Computed values

[r²SCAN+rVV10] free-standing (210) slab of antipolar orthorhombic (Pbca) HfO₂ with 8 cation layers, H₂O adsorbed on both surfaces at 3 per 73 Å² each, indexed to lattice parameters 10.0, 5.2 and 5.0 Å (remark: not checked against measurements): effective CN in cation plane 1, numbered from the surface inward and averaged over both faces = 6.0, effective CN in cation plane 2, numbered from the surface inward and averaged over both faces = 6.8, effective CN in cation plane 3, numbered from the surface inward and averaged over both faces = 6.8, effective CN in cation plane 4, numbered from the surface inward and averaged over both faces = 6.9